Simulation summary

| crystal | space group | case | theory | remark | d(Rh–Rh) of the most stretched bond at a compressive strain of 12% [angstrom] | d(Rh–Rh) of the most stretched bond at a compressive strain of 14% [angstrom] | d(Rh–Rh) of the most stretched bond at a compressive strain of 16% [angstrom] | d(Rh–Rh) of the most stretched bond at a compressive strain of 17.3% [angstrom] | d(Rh–Rh) of the most stretched bond at a compressive strain of 18% [angstrom] | d(Rh–Rh) of the most stretched bond at a compressive strain of 18.5% [angstrom] |
|---|---|---|---|---|---|---|---|---|---|---|
| Rh | Fm-3m | [110] compression with full transverse and shear relaxation | DFT-r2SCAN | past the first instability in r2SCAN | 2.707 | 2.732 | 2.782 | 2.811 | 2.844 | 2.867 |